MVS predicts that monoclinic Fe2P2O7 (iron(II) pyrophosphate) (C2/m) has a highest spin moment of any atom of 3.701 μB. HISS gives orthorhombic CuGdO3 (Pnma) a highest spin moment of any atom of 6.939 μB. r2SCAN+D3(BJ)-ATM gives a 2D sheet of triclinic CuF12V2 (P-1) (thickness 1 layer) a highest spin moment of any atom of 0.797 μB. LAK gives cubic Be6Mn8O24SSeSi6 (P23) (remark: not the ground state) a highest spin moment of any atom of 4.528 μB. DFT-HSE06 predicts that the (11-20) face of trigonal FeIO6Sr (P312) (10.4-Å-thick slab) (remark: not the ground state; doubtful: two programs disagree under PBEsol) has a highest spin moment of any atom of 3.171 μB. DFT-PBEsol gives a Fe_Sn center in A15 niobium stannide (Pm-3n) (substitution level 1/8) (remark: doubtful) a highest spin moment of any atom of 0.537 μB. DFT-HSE06 gives a Cr_Co center (site 2 of 2) in triclinic Co2B2O5 (cobalt pyroborate) (P-1) (substitution level 1/8) (remark: doubtful: two programs disagree under PBEsol) a highest spin moment of any atom of 2.695 μB. r2SCAN+rVV10 gives trigonal FeKMo2O8 (P-3m1) a highest spin moment of any atom of 4.088 μB. PBEsol+U+SOC gives cubic Br6K2U (Fm-3m) a highest spin moment of any atom of 1.594 μB and a largest orbital moment magnitude on any atom of 3.535 μB. DFT-PBEsol predicts that monoclinic CoNaO6WY (P21) has a highest spin moment of any atom of 2.489 μB. DFT-HSE06 gives the (100) face of tetragonal CuO6RuSr2 (I4/m) (7.9-Å-thick slab) a highest spin moment of any atom of 0.729 μB. DFT-PBEsol gives tavorite FFeLiO4S (P-1) a highest spin moment of any atom of 3.439 μB. DFT-r2SCAN predicts that monoclinic Ga3GdO6 (C2/m) has a highest spin moment of any atom of 6.749 μB. HISS predicts that the (001) face of orthorhombic SrNiO3 (strontium nickelate) (Pnma) (8.0-Å-thick slab) has a highest spin moment of any atom of 1.053 μB. DFT-PBEsol predicts that hexagonal AmCl3 (americium trichloride) (P63/m) has a highest spin moment of any atom of 5.794 μB. DFT-r2SCAN predicts that a C_O center (site 1 of 2) in tetragonal ZnTa2O6 (zinc tantalate) (P42/mnm) (dopant: C, 8.33%) (remark: doubtful: two programs disagree under PBEsol) has a highest spin moment of any atom of 1.030 μB. DFT-r2SCAN predicts that rhombohedral Ba6N6OOsRu (R3) has a highest spin moment of any atom of 0.741 μB and an enthalpy of mixing ΔH_mix from the R-3 end members Ba6Os2N6O and Ba6Ru2N6O of -3.370 meV/atom. DFT-HSE06 predicts that BaMoF6 (R-3m) has a highest spin moment of any atom of 1.735 μB. DFT-HSE06 predicts that NdTe2 (P4/nmm) has a highest spin moment of any atom of 2.889 μB. DFT-PBEsol predicts that the (100) face of orthorhombic BaNiO5Yb2 (Immm) (7.4-Å-thick slab) (remark: doubtful: the cells may be in different spin or electronic states, so their differences needn't come from the stated change; 4f moments left out) has a highest spin moment of any atom of 0.807 μB. MS1 gives Cd substituting for In in NaAg2InCl6 (R3) (25% Cd) a highest spin moment of any atom of 0.131 μB. PBEsol+SOC predicts that a 2D sheet of monoclinic CaCl4Mn (P2/m) (2-layer) has a highest spin moment of any atom of 4.443 μB and a largest orbital moment magnitude on any atom of 0.002 μB. HSEsol gives the (001) surface of EuI2 (Pbca) (8.1 Å film) a highest spin moment of any atom of 6.984 μB. DFT-HSE06 predicts that the (11-20) face of rhombohedral La2NiO6Ti (R-3) (8.3-Å-thick slab) (remark: not the ground state) has a highest spin moment of any atom of 1.727 μB.